Calculated properties

We ran DFT-r2SCAN on the (10-11) surface of YNi3 (R-3m) and found that its vacuum work function is 3.13 eV.

When the (100) surface of IrAg8 (I4/mmm) is calculated with DFT-r2SCAN, the vacuum work function is 4.29 eV.

When Hf5AgBi3 (10-10) (P6_3/mcm) is calculated with DFT-r2SCAN, the vacuum work function is 4.10 eV.

We ran DFT-r2SCAN on AlB2-type MnB2 (11-22) and found that its vacuum work function is 4.82 eV. In the lab, MnB2 (P6/mmm) shows a work function of 4.13 eV (298 K).

When Li3RhAl4 (112) (I4/mmm) is calculated with DFT-r2SCAN, the vacuum work function is 3.27 eV.

When the (10-1) surface of HfTa3N6 (P21/m) is calculated with DFT-r2SCAN, the vacuum work function is 4.98 eV.

When the (11-20) surface of covellite CuS (P63/mmc) is calculated with DFT-r2SCAN, the vacuum work function is 5.46 eV.

We ran DFT-r2SCAN on D019 Co3Pt (20-21) and found that its vacuum work function is 4.84 eV.